1. H diffusion along the coincidence interface of Rh(111) with bcc Ta(110), matched at 6:5 surface cells, rotated by 19.5°, Ta strained by -0.4% and -2.4%: r²SCAN (remark: this method missed its lab check; an idealized interface; the defect probably lies lower away from the interface) E(H_i) − E(most stable H state there) 0.00 eV
2. H diffusion along the coherent interface of Ir(111) with Ru(0001), matched at 1:1 surface cells, rotated by 0°, Ru strained by 0.5% and 0.5%: GGA-PBEsol (remark: the same calculation in r2SCAN missed its lab check; an idealized interface; the defect probably lies lower away from the interface) E(H_i) − E(most stable H state there) 0.00 eV